SCAN predicts that Ga(Si) (site 1 of 7) in 21R-SiC (Ga doping level: 14.3%) (remark: doubtful) has a cell spin magnetic moment of 0.152 μ_B and a largest single-site spin moment (m_max) of 0.076 μ_B.

rev-vdW-DF2 gives a 2D form of 1T-CrTe2 (4 layers thick) a mean NN distance of 2.684 angstrom, a distance between the outermost atomic planes of 21.54 angstrom and an average layer spacing d_avg of 6.121 angstrom.

PBEsol gives the trigonal In3PAsSb(11-20) surface (space group P3m1, #156) (film 6.5 angstroms in thickness) a surface energy σ of 0.53 J/m².

PBEsol gives cubic Ti2Ni (space group Fm-3m, #225) a length of lattice vector a of 5.772 angstrom.